Calculated properties

Calculations on the gas-phase oxidative addition MoHCp(CO)2 + CH3OH → MoH2(CH3O)Cp(CO)2 with transition-state theory with Eckart tunneling on PW6B95-D3(BJ)//ωB97X-D3(BJ) (remark: the same calculation in ωB97M-V missed its lab check on rates; may be far slower at low pressure) yield a log10(k_∞/cm³ molecule⁻¹ s⁻¹) at 100 °C of -17.5, a log10(k_∞/cm³ molecule⁻¹ s⁻¹) at 200 °C of -16.9, a log10(k_∞/cm³ molecule⁻¹ s⁻¹) at 300 °C of -16.5 and a log10(k_∞/cm³ molecule⁻¹ s⁻¹) at 400 °C of -16.2.
With optB86b-vdW on r2SCAN geometries, we obtain for vacancy-mediated migration of Pd in WSi2 (I4/mmm) (substitutional on the Si site, paired with V_Si) (remark: the same calculation in r2SCAN missed its lab check; may not be converged with the cell's size) an activation energy of diffusion at a fixed vacancy concentration of 0.73 eV.
With DD-r2SCAN, we obtain for Na on In's site in bixbyite In2O3 (Ia-3) (on the In site with 6 O neighbours at a mean 2.18 Å, net spin 1 μB at charge -1 and 0 μB at charge -2) (remark: one charge is never the lowest (negative U)) a ΔQ (-1/-2) of 3.20 amu^½ Å and a ΔR_max between charge states -1 and -2 of 0.17 Å.
With GGA-PBEsol, we obtain for the band of the O-H stretch of hydrogen-bonded OH bonded to Si (the higher in wavenumber of 2 such; one mode per cell) at the reacting site after the step Sn-O-H* + HfCl4 → Sn-O-HfCl3* + HCl (earlier: SnCl4 binds at O-H and loses Cl as HCl, then H2O replaces the grafted group's Cl with OH, releasing HCl (three times)) on α-cristobalite SiO2(101) with 4.9 single silanols per nm² (1.6 nm² cell) (remark: such values missed their lab check in r2SCAN+rVV10; the product may have lower forms) an ω_harm of 3439 cm^-1.
With r2SCAN on HSE06 geometries, we obtain for F at the O position complexed with La at the Hf position in polar orthorhombic HfO2 (Pca2_1) (charge -1, spin 1/2, on the O site with 3 Hf at a mean 2.10 Å, about C1 symmetry, nucleus: F with 2 Hf at 2.15 to 2.17 Å and 1 La at 2.47 Å, part of the defect, 2.15 Å from the atom with the most spin) (remark: this charge is never the stable one; the electron may be partly the host's own; in a test radical the isotropic part was over 25% off the all-electron value) an isotropic part of the fluorine-19 hyperfine coupling of 1.95 MHz and a ¹⁹F dipolar hyperfine coupling T (A∥ = A_iso + 2T) of 3.44 MHz.
Calculations on [Sn(C2H8N2)(OH)]⁺(aq) (distorted trigonal pyramidal, singlet, ligand bound by 2 amine N; ligand, in any protonation state: ethylenediamine) with ωB97M-V/SMD//B3LYP-D4 with no outer waters yield a lowest Wiberg bond order from Sn to the ligand's amine N of 0.43, a maximum Wiberg bond index between Sn and ligand amine N of 0.44 and a WBI(Sn–OH) of 0.66.
Calculations on Si3H8(ad) → SiH3SiH2SiH2(ad) + H(ad) on Co/Si-terminated CoSi(100) precovered with 8.5 × 10¹⁴ Cl atoms/cm² (1.17 nm² surface supercell) with harmonic transition-state theory on rev-vdW-DF2 (remark: this method missed its lab check on clean surfaces' barriers; the surface itself rearranges; the layer rearranges into a higher form than its reference, and a lower one may exist) yield a base-10 logarithm of the per-site reverse rate constant in s⁻¹ at 300 °C and unit coverages of 10.9 and a log10 of the reactive sticking coefficient at 300 °C, neglecting site blocking by the layer of -9.8.
Calculations on a Ga atom (bonded to 4 O; 2.83 Å from the defect) at an O vacancy holding one H (charge +1; as H on metal; the missing O was bonded to 2 Ga and 1 Zn; nearest metals Ga at 1.6 Å, Zn at 2.3 Å, Ga at 2.8 Å, Ga at 2.8 Å and Ga at 3.2 Å) in a-GaZnO (Ga:Zn = 5:1) with HSE06 on r2SCAN geometries (remark: such values missed their lab check; a learned potential made the glass) yield a ⁷¹Ga quadrupolar coupling constant C_Q of 14.7 MHz.
With GGA-PBEsol, we obtain for a single Ag adatom at a close-packed step on vicinal V(110) a first-neighbour V distance at the step foot of 2.63 Å, a q_Bader at the step foot of -0.57 e and a Hirshfeld local magnetic moment magnitude at the bottom of the step of 0.01 μB.
Calculations on the reaction SiH4* + Br* → SiH3* + HBr* on Si-terminated TaSi2(10-12) precovered with 7.9 Br per nm² (1.53 nm² cell) with RPBE//rev-vdW-DF2 (remark: not checked against measurements; the surface itself rearranges; it may split as it lands; the layer rearranges into a higher form than its reference, and a lower one may exist; an adsorbed state may be short-lived; the layer has a lower arrangement that the search missed; may include a further rebuilding of the surface) yield a surface reaction energy ΔE, each adsorbate in its own cell of 0.51 eV.
Calculations on Co at the Ti position in anatase TiO2 (I4_1/amd) (total magnetic moment 2 μB for q = +1 and 1 μB for q = 0) with r²SCAN (remark: the same atoms are lower as another defect; the host also self-traps holes; such energies were too low in their lab check) yield an E_opt (vertical), hole photoionization to the valence band from charge +1 of 1.29 eV.
With optB86b-vdW on r2SCAN geometries, we obtain for Ge at the B position in ZrB2 (P6/mmm) (chemical potentials bounded by the elemental phases or spontaneous vacancy formation, competing compounds not considered) (remark: not checked against measurements; may not be converged with the cell's size) a heat of solution of bulk germanium at the Zr-rich limit of 1.62 eV and a heat of solution of bulk germanium at the B-rich limit of 3.20 eV.
Calculations on a substrate-free HfO2 film 6 cation layers thick, cut parallel to the (111) plane of the monoclinic P21/c crystal (bare slab, 2 Gd_Hf + 1 V_O per 49 Å² cell, Gd in the middle layers) with r2SCAN+rVV10 (remark: not checked against measurements) yield an energy of solution of bixbyite Gd2O3 with formation of monoclinic HfO2 of 0.756 eV per Gd and a magnitude of the change in the vacuum-level step ΔE_vac due to doping of 0.24 eV.
Calculations on one HF molecule in a-GeO2 (most favorable site in one cell, center to nearest glass atom 2.44 Å before insertion, shortest contact after insertion 1.61 Å for H–O, no thermal motion) with r2SCAN+rVV10 (remark: a learned potential made the glass) yield a molecular Bader charge of -0.03 e, a bond length of the molecule of 0.970 Å, a largest single-atom displacement of the glass network of 0.23 Å and a strain energy of the glass network of 0.21 eV.
With HISS, we obtain for Co at the B position in c-BN (total magnetic moment 1 μB for q = +1 and 2 μB for q = 0) (remark: such values missed their lab check) a FWHM at 0 K of the luminescence from electron capture by a centre of charge +1 of 0.57 eV.
With optB88-vdW//rev-vdW-DF2, we obtain for the reaction Si2H6* → 2 SiH3* on Si-terminated tetragonal MoSi2(112) precovered with 3.6 (Cp) per nm² (1.65 nm² surface supercell) (remark: the same calculation in rev-vdW-DF2 missed its lab check on clean surfaces' barriers; the barrier may be too high, as the path starts above the reactants' lowest state; the layer rearranges into a higher form than its reference, and a lower one may exist; the search may have missed a lower arrangement of the layer; the clean surface's cell may differ in width) an E_TS(covered) − E_TS(clean), both relative to the gas phase of 1.02 eV.
With HSE06 on r2SCAN geometries, we obtain for an O atom (bonded to 4 In; 3.58 Å from the defect) at interstitial H (charge +1; as a hydroxyl; nearest metals In at 2.5 Å, In at 2.6 Å, Zn at 2.7 Å, In at 2.8 Å and Zn at 2.9 Å) in a-InZnO (In:Zn = 2:1) (remark: such values missed their lab check; a learned potential made the glass) an oxygen-17 quadrupolar coupling C_Q of 2.37 MHz.
With ωB97X-D3(BJ), we obtain for the transition state of the gas-phase protolysis Rh(EtCp)(chd) + HI → Rh(chd)I + EtCpH (singlet path; EtCpH: 1-ethylcyclopentadiene, chd: 1,3-cyclohexadiene) a magnitude of ν_imag of 931 cm^-1 and a net charge of the first reactant fragment from Hirshfeld population analysis of 0.41 e.
Calculations on the aqueous oxidation of the Si-H bond of Si(OH)-H on an edge of a ten-atom cage cut from silicon and capped with H, as on a (100) face (a cluster model of silicon) by H2O2 with F⁻ (nonconcerted oxidation, 3 additional explicit H₂O, 1 M preformed etchant complex) with ωB97M-V/SMD//B3LYP-D4 (remark: this method missed its lab check) yield a G_rel of the reactant complex (RC) at 25 °C, with the infinitely separated reactants set to zero of 10.0 kJ/mol, a Gibbs free energy difference ΔG at 25 °C of transition state 1 (Si-O formation accompanied by H transfer) with respect to the sum of the isolated reactants of 51.3 kJ/mol, a ΔG of the adduct intermediate with respect to the separate reactants at 25 °C of 45.4 kJ/mol, a G_rel of TS2 (H–O formation + Si–H scission + O–O scission + H transfer, 25 °C, zero at isolated reactants) of 93.3 kJ/mol and a free energy of the product complex with respect to the isolated reactants at 25 °C of -436.6 kJ/mol.
Calculations on a Zn atom (bonded to 4 O; 3.25 Å from the defect) at an O vacancy holding one H (charge -1; as H on metal; the missing O was bonded to 1 In, 1 Ga and 1 Zn; nearest metals Ga at 1.6 Å, In at 1.9 Å, Zn at 1.9 Å, Ga at 3.2 Å and In at 3.5 Å) in amorphous InGaZnO4 (cooled at 3 K/ps) with LAK on r2SCAN geometries (remark: such values missed their lab check; a learned potential made the glass; metals trap two of the electrons, and in HSE06 such forms are almost never as stable as charge +1; includes a lasting rearrangement of the glass; the sign means little, as η is near 1) yield a ⁶⁷Zn quadrupole coupling C_Q (eQV_zz/h) of 21.1 MHz.
Calculations on an isolated Cr adatom at the A-type step (square microfacet) of Au(111) with transition-state theory on r2SCAN+rVV10 (remark: this method missed its lab check on barriers; only a scale, as the barrier is under 3 kT) yield a Γ_hop per path on the terrace at 25 °C of 7.3e+10 s⁻¹, a Γ_hop per path on the terrace at 100 °C of 1.3e+11 s⁻¹, a Γ_hop per path on the terrace at 250 °C of 2.4e+11 s⁻¹ and a Γ_hop per path on the terrace at 400 °C of 3.5e+11 s⁻¹.
With G0W0@ωB97X-D3(BJ)//ωB97X-D3(BJ), we obtain for gaseous Mo(NtBu)2Cl2 (name: bis(tert-butylimido)dichloromolybdenum) (remark: not checked against measurements) a BE of occupied level 1 (levels counted from the highest, degeneracies grouped) of 9.2 eV, a BE of occupied level 2 (levels counted from the highest, degeneracies grouped) of 9.7 eV, a BE of occupied level 3 (levels counted from the highest, degeneracies grouped) of 10.1 eV, a BE of occupied level 4 (levels counted from the highest, degeneracies grouped) of 10.6 eV, a BE of occupied level 5 (levels counted from the highest, degeneracies grouped) of 11.2 eV and a BE of occupied level 6 (levels counted from the highest, degeneracies grouped) of 11.5 eV.
Calculations on Rh on Zn's site in zinc-blende ZnSe (F-43m) with DD-RSH-CAM (remark: less sure for a partly filled d or f shell) yield an ε(+/0) − E_v of 0.28 eV, an E_c − ε(+/0) of 2.80 eV, an ε(0/-) − E_v of 2.22 eV and an E_c − ε(0/-) of 0.86 eV.
With RPBE, we obtain for interfacial diffusion of Th along the Ti-terminated Ir(111)–TiN(111) coincidence boundary (16:13 surface unit cells, twist angle 13.9°, in-plane strain in TiN of 0.8% and 0.8%) (remark: the same calculation in r2SCAN missed its lab check; an idealized interface) an E_m of the Th–vacancy complex on Ir sites, ∥ [-101] of 2.48 eV and an E_m of the Th–vacancy complex on Ir sites, ∥ [1-21] of 2.48 eV.
Calculations on Hf at the Ga position in zinc-blende GaP (total magnetic moment 0 μB for q = +1 and 1 μB for q = 0) with r²SCAN (remark: such values missed their lab check) yield a FWHM at 0 K of the luminescence from electron capture by a centre of charge +1 of 0.11 eV and a full width at half maximum of the emission band at 0 K for hole capture at charge 0 of 0.11 eV.
With DD-PBE0 on HSE06 geometries, we obtain for In at the Sn position complexed with N at the O position in rutile SnO2 (charge state +3, total spin 1/2, approximate point group C1) a combined contribution of all indium atoms to the net spin magnetisation of 0.02 electrons, a combined contribution of all nitrogen atoms to the net spin magnetisation of 0.60 electrons, a combined contribution of all oxygen atoms to the net spin magnetisation of 0.36 electrons and a combined contribution of all tin atoms to the net spin magnetisation of 0.02 electrons.
With r2SCAN ΔSCF on r2SCAN+rVV10 geometries, we obtain for a Cl atom (bonded to Hf; accepting an H bond from O) of intact adsorbed HfCl4 on hydroxylated h-La2O3(0001) with 10.0 OH nm⁻² (adsorbed at an areal density of 0.83/nm²) (remark: its lab check passed, but had no case like this; one of several forms of this termination; the surface is metastable, as it has a lower form; a bond of the surface opens; a little less sure, as it converged slowly) a Cl 2p3/2 BE (vs. E_vac of the adsorbate-free surface, one-point calibration to experiment) of 202.28 eV.
With r²SCAN, we obtain for a Zn atom (bonded to 4 O; 3.74 Å from the defect) at interstitial H (charge -1; as a hydroxyl; nearest metals Zn at 2.3 Å, Zn at 2.7 Å, Zn at 2.7 Å, Ga at 2.8 Å and In at 2.8 Å) in amorphous 1:1:4 indium-gallium-zinc oxide (remark: not checked against measurements; a learned potential made the glass; metals trap two of the electrons, and in HSE06 such forms are almost never as stable as charge +1; includes a lasting rearrangement of the glass; without the cell's charged background, about 0.2 eV higher per unit of positive charge; with the core hole its sign may differ) an initial-state zinc 1s core-electron binding energy minus its mean value in the film without defects of 0.18 eV and a Zn 1s binding energy shift in the initial-state approximation, relative to the same atom without the defect of 0.27 eV.
Calculations on an H atom (of a hydroxyl; nearest O at 0.977 and 1.84 Å; its O has Zn at 1.94 Å (which has 5 O), In at 2.13 Å (4 O)) at interstitial H (charge -1; as a hydroxyl; nearest metals Zn at 2.3 Å, Zn at 2.4 Å, Ga at 2.6 Å, In at 2.6 Å and In at 3.0 Å) in amorphous 1:3:2 indium-gallium-zinc oxide with r²SCAN (remark: such values missed their lab check, which had only other elements; a learned potential made the glass; metals trap two of the electrons, and in HSE06 such forms are almost never as stable as charge +1) yield a ²H quadrupole coupling C_Q (eQV_zz/h) of 0.250 MHz and an asymmetry η_Q of the quadrupole coupling tensor of 0.07.
Calculations on a (320)-oriented Ir surface (Fm-3m) (stepped surface with (110) terraces, unreconstructed) with GGA-PBEsol (remark: not checked against measurements) yield a workfunction of 5.03 eV. As measured, Ir (fcc, Fm-3m) has a work function of 5.27 eV.
With HSE06, we obtain for Li at the Ge position in cristobalite-like GeSe2 (I-42d) (remark: this charge state isn't settled) a d_min(Li–Se), q = -1 of 2.40 Å, a Li off-site displacement, q = -1 of 1.81 Å, a d_min(Li–Se), q = -3 of 2.47 Å and a Li off-site displacement, q = -3 of 0.02 Å.
Calculations on a Ti atom (in C9H21O3Ti; bonded to 3 O, and to O of the surface) of the adsorbed product of the step O-H* + Ti(OiPr)4 → O-Ti(OiPr)3* + iPrOH on hydroxylated wurtzite ZnO(10-10), with 3.0 terminal OH, 3.0 bridging OH and 3.0 H2O per nm² (coverage 0.75 per nm²) with HSE06 ΔSCF on r2SCAN+rVV10 geometries (remark: not checked against measurements; the product may have lower forms; less sure, as electrons probably drifted into a level that the hole pulls down; less sure for a transition metal in a compound) yield a core-level Ti 2p3/2 binding-energy shift (relative to Ti bonded to 4 O in gaseous Ti(OiPr)4) of -0.92 eV.